Calculated properties

orthorhombic V₂MoGe₆ [C222, #21] | DFT-r2SCAN | density of states N(E) averaged over approximately EF ± 0.2 eV 0.480 states/eV per atom | Voigt–Reuss–Hill shear modulus 118.4 GPa | Hill-averaged Young's modulus 283.8 GPa | Poisson's ratio (Voigt–Reuss–Hill average) 0.199 | longitudinal sound velocity vl (polycrystalline) 6.280 km s⁻¹ | speed of sound (shear waves, polycrystal) 3.851 km s⁻¹
tetragonal Ti₃Cu₄ [I4/mmm, #139], -1.2% biaxial strain parallel to (001) | PBEsol+SOC | computed band gap 0.00 eV
orthorhombic La₄CoBiSb [Amm2, #38], -1.5% [100] uniaxial strain | PBEsol+DMFT | long-time d-shell moment in the paramagnet (maximum over sites) 0.087 μB | maximum instantaneous local moment of a d shell 1.380 μB | quasiparticle mass renormalisation 1.032
rhombohedral ordered MoS₁.₅Se₀.₅ [R3m, #160] | r2SCAN+D3(BJ) | E_f -0.98 eV atom⁻¹
orthorhombic Ti₅Nb [Amm2, #38] | DFT-r2SCAN | E_f 0.06 eV atom⁻¹
monoclinic ordered Si₀.₅Ge₀.₅ [Cm, #8] | DFT-r2SCAN | mean atomic volume 23.0 Å^3/atom
alpha-silver gallium oxide [R3̄m, #166], ε = +1.6% along [0001], all other strain components zero | DFT-PBEsol | strain energy per atom 3.623 meV per atom | σ_uniaxial (tensile > 0) 6.640 GPa
tetragonal Ba₂OsP₂ [I4/mmm, #139] | MACE-MPA-0 (machine-learned potential) | minimum optical phonon frequency ω_min at the Γ point (imaginary modes negative) -44.22 cm⁻¹
cubic ordered Sn₀.₅Si₀.₅O₂ [F4̄3m, #216] | QSGW | computed band gap 8.21 eV
tetragonal ordered Ga₂SiTe₀.₅Se₀.₅ [I4̄, #82], at p = 1 GPa | DFT-HSE06 | mean atomic volume 24.2 Å^3/atom
rhombohedral TlIBr₆ [R3̄m, #166] | r2SCANh | computed band gap 1.93 eV
orthorhombic ordered W₀.₅Mo₀.₅IrNi₂ [Amm2, #38] | optB88-vdW (remark: doubtful: it includes the strain energy of another functional's geometry) | E_f -0.15 eV atom⁻¹
orthorhombic Pb₃ZnSSe₃ [Amm2, #38] | DFT-HSE06 | computed band gap 1.01 eV
stannite Cu2ZnGeS4 [I-42m], +3% uniaxial strain along [001], other dimensions held | DFT-PBEsol | energy at which optical absorption first reaches 10 per micrometre 1.359 eV | optical reflectance for 589 nm light 26.46 % | real part of the complex refractive index at 589 nm 2.905 | extinction coefficient k at 589 nm 0.743 | real part of the complex refractive index at 193 nm 2.357 | extinction coefficient k at 193 nm 2.027 [measured: unstrained Cu2ZnGeS4 (phase not stated): refractive index 2.65 (at 886 nm, at photon energy 1.4 eV)]
carbon tetrafluoride phase II, at p = 3 GPa | DD-r2SCANH | computed Eg (direct) 17.46 eV
KBaHgSb [P-43m] | MS2 (remark: doubtful: it includes the strain energy of another functional's geometry) | E_f -0.64 eV atom⁻¹
tetragonal ordered Hf₀.₇₅Zr₀.₂₅O₂ [P4̄m2, #115], -1% biaxial strain parallel to (001) | DFT-r2SCAN | average in-plane stress (σxx + σyy)/2 (tensile > 0) -6.380 GPa
Ag3PSe4 [Pmn21], +1.6% biaxial strain in the (100) plane | DFT-HSE06 (remark: doubtful: this method may have relaxed the cell to another structure than the given one) | computed Eg (direct) 1.262 eV | strain energy per atom 2.614 meV per atom | average in-plane stress (σxx + σyy)/2 (tensile > 0) 1.060 GPa
orthorhombic CsAuHgSe₂ [Cmme, #67] | DFT-PBEsol | computed band gap 1.10 eV
tetragonal Ta₂Co₂Al [P4/mbm, #127] | PET-OMat-S (machine-learned potential) | mean atomic volume 14.5 Å^3/atom
TaO2 [Fm-3m] | DFT-r2SCAN | density of states N(E) averaged over approximately EF ± 0.2 eV 1.454 states/eV per atom | mean Fermi velocity ⟨vF⟩ 1.776 10⁵ m/s | total energy with respect to the rutile-type structure 290.8 meV per atom
rhombohedral Cu₃In₂Sn₃ [R3̄m, #166] | DFT (LDA) | computed band gap 0.00 eV
trigonal ordered SnS₁.₂Te₀.₈ [P3m1, #156] | TM | density of states N(E) averaged over approximately EF ± 0.4 eV 0.274 states/eV per atom
tetragonal Nb₇Mn [I4/mmm, #139] | DFT-r2SCAN | density of states N(E) averaged over approximately EF ± 0.2 eV 1.034 states/eV per atom
Nb6CuP2 [P-62m], on the lattice of Zr6CuP2 | DFT-HSE06 | density of states N(E) averaged over approximately EF ± 0.2 eV 0.755 states/eV per atom
monoclinic Rh₆Pt [C2/m, #12], ε = +1.6% along [010], all other strain components zero | DFT-HSE06 | computed band gap 0.00 eV
tetragonal Pt₄Co₄Ga [I4/mmm, #139] | DFT-PBEsol | density of states N(E) averaged over approximately EF ± 0.2 eV 0.944 states/eV per atom | near-EF spin polarization -57.32 % | maximum local spin moment 1.740 μB | magnetocrystalline anisotropy energy (MAE, easy axis positive) 0.375 meV per atom | K_MCA (> 0 for an easy axis) 4.624 MJ/m³ | orbital moment of the most magnetic element 0.058 μB
orthorhombic V₂Ni₃ [Cmcm, #63] | DFT-r2SCAN | E_f -0.18 eV atom⁻¹
tetragonal ordered CaIn₀.₈Al₀.₂ [P4/mmm, #123] | M06-SX | density of states N(E) averaged over approximately EF ± 0.2 eV 0.308 states/eV per atom
rhombohedral Au₄In₃Sn₃Sb₂ [R3m, #160], -0.5% biaxial strain parallel to (0001) | OFR2 | density of states N(E) averaged over approximately EF ± 0.4 eV 0.431 states/eV per atom
tetragonal LiInGeSe₄ [I4̄, #82] | MS2 | computed band gap 2.07 eV
cubic Rb₄MoS₄ [P4̄3m, #215], [110]–[001] shear strain: +2.4% | DFT-r2SCAN | net magnetic moment μ 0.22 μ_B/atom